Calculated properties

CaF2 (Fm-3m), La on Ca's site next to a vacancy of Ca, charge -1, atom: Ca with 8 F at 2.25 to 2.41 Å, 3.8 Å from the defect
functional: HSE06 ΔSCF on r2SCAN geometries
remark: such values missed their lab check, which had only other elements
ΔBE(Ca 2p) vs. defect-free bulk: -0.69 eV

rhombohedral perovskite AlLaO₃, complex of calcium substituting for lanthanum and hafnium substituting for aluminum, charge 0, atom: Ca with 12 O at 2.45 to 3.06 Å and 1 Al at 3.11 Å, part of the defect
functional: HSE06 ΔSCF on r2SCAN geometries
remark: such values missed their lab check, which had only other elements
ΔEB(Ca 2p) relative to Ca_La (q = -1): 0.13 eV

β-Ga₂O₃, complex of calcium substituting for gallium and chlorine substituting for oxygen, charge 0, on the Ga site with 6 O at 1.94 to 2.07 Å and the O site with 3 Ga at 1.84 to 1.94 Å, atom: Ca with 5 O at 2.12 to 2.30 Å and 1 Cl at 2.55 Å, part of the defect
functional: PBEsol ΔSCF on r2SCAN geometries
remark: such values missed their lab check, which had only other elements
ΔEB(Ca 2p) relative to Ca_Ga (q = -1): 0.53 eV

cubic Y₂O₃ (Ia3̄, #206), complex of calcium substituting for yttrium and hafnium substituting for yttrium, charge 0, on the Y site with 6 O at 2.25 to 2.33 Å and the Y site with 6 O at 2.28 Å, atom: Ca with 6 O at 2.35 to 2.46 Å, part of the defect
functional: HSE06 ΔSCF on r2SCAN geometries
remark: such values missed their lab check, which had only other elements
ΔEB(Ca 2p) relative to Ca_Y (q = -1): 0.38 eV

m-HfO₂, complex of calcium substituting for hafnium and a copper interstitial defect, charge +1, atom: Ca with 7 O at 2.20 to 2.38 Å and 1 Cu at 2.56 Å, part of the defect
functional: PBEsol ΔSCF on r2SCAN geometries
remark: such values missed their lab check, which had only other elements
ΔEB(Ca 2p) relative to Ca_Hf (q = -2): 0.60 eV